First-principles data

We ran PBEsol on ordered Ba0.5Ca0.5InAlTe4 (space group P422) (-3% biaxial strain parallel to (001), zero out-of-plane strain) and found that its energy relative to the unstrained cell is 12.05 meV/atom and its mean in-plane stress, positive in tension is -2.053 GPa.
We ran MEAM (force field) on CoNi5 (space group P4/mmm) (-0.8% uniaxial strain along [110]) and found that its energy relative to the unstrained cell is 0.355 meV/atom and its uniaxial stress, positive in tension is -1.293 GPa.
We ran r²SCAN on PbSi4C (space group Imm2) (uniaxial [010] strain of -3.6%, laterally clamped) (remark: doubtful) and found that its energy relative to the unstrained cell is 14.42 meV/atom.
We ran HSE06 on intermetallic MgYAuGa (space group F-43m) (+2% uniaxial deformation along [110]) and found that its energy relative to the unstrained cell is 2.117 meV/atom and its uniaxial stress, positive in tension is 1.578 GPa.
We ran Stillinger-Weber (force field) on zinc-blende GaN (+2.4% equibiaxial strain in (110)) and found that its energy relative to the unstrained cell is 15.89 meV/atom and its mean in-plane stress, positive in tension is 9.075 GPa.
We ran r²SCAN on CsYIn2I4Br2 (space group P1) (+1% uniaxial deformation along [001]) (remark: doubtful: the differences between the cells may be largely numerical noise or rounding) and found that its energy relative to the unstrained cell is 0.000 meV/atom.
We ran r²SCAN on AlB2P3 (space group P3m1) (uniaxial [0001] strain of +1.5%, laterally clamped) and found that its energy relative to the unstrained cell is 3.202 meV/atom and its uniaxial stress, positive in tension is 4.839 GPa.
When KHS (space group P21/m) (+1.2% equibiaxial strain in (001)) is calculated with PET-OMAD-S (machine-learned potential), the energy relative to the unstrained cell is 0.716 meV/atom and the mean in-plane stress, positive in tension is 0.419 GPa.